Computed values

r2SCAN+rVV10 run on hafnium titanium platinum sulfide (HfTiPtS6) (P3m1), Se on the S site (site 6 of 6), substituted fraction x = 1/24 finished: theoretical largest energy gap near the Fermi level = 0.445 eV, theoretical highest occupied to lowest unoccupied eigenvalue gap = 0.445 eV
r2SCAN+rVV10 run on NiSe (P-3m1), sheet, 2 layers finished: average nearest-neighbor distance ⟨d_NN⟩ = 2.304 Å, height difference Δz between the highest and lowest atoms = 9.494 Å, mean interlayer distance = 6.291 Å
HSE12s run on ordered Sn0.5Ge0.5 (P63mc), (10-10) surface plane, 7.5 Å layer with hydrogen surface passivation finished: theoretical E_g = 1.34 eV
DFT (PBEsol) run on zirconium germanide (ZrGe) (Pnma), (001) surface plane, t_film = 13.4 Å finished: N(E) within ~0.2 eV of E_F = 0.524 states/eV per atom
DFT (PBEsol) run on intermetallic NbRh2Al (P4/mmm), (110) surface plane, t_film = 4.1 Å finished: specific surface energy = 2.54 J m-2
HSE12 run on barium tin oxide (Ba2Sn3O8) (C2/m), (110) surface plane, t_film = 11.4 Å finished: ionization energy = 6.21 eV
SOGGA run on LaRh2P2 (Fmmm), As substituting for P (4-fold site), 1 in 12 (remark: doubtful: it includes the strain energy of another functional's geometry) finished: substitutional energy = 0.75 eV
PET-OMat-S (machine-learned potential) run on intermetallic Ti6CoCu (I4/mmm) finished: bulk modulus K = 119 GPa